α-cristobalite SiO2(101) with 4.9 single silanols per nm², reaction O-B(OMe)2* + H2O → O-B(OH)(OMe)* + MeOH (co-reactant's ligand exchange; following O-H* + B(OMe)3 → O-B(OMe)2* + MeOH; the grafted B is bonded to one O of the surface), 1.63 nm² cell; HSE06-D3(BJ)//r2SCAN+rVV10 with a CCSD(T) cluster correction (remark: not checked against measurements); adsorption energy before reaction (negative if bound): -0.74 eV; reaction energy (from the separated reactants to the separated products): 0.34 eV; reaction energy (from the separated reactants to the adsorbed products, before desorption): -0.40 eV; desorption energy of the gaseous product: 0.75 eV